compound  symmetry  theory  heat of formation [eV per atom]
Li3Ni2Fe3O8  Immm, no. 71  r²SCAN+U  -1.74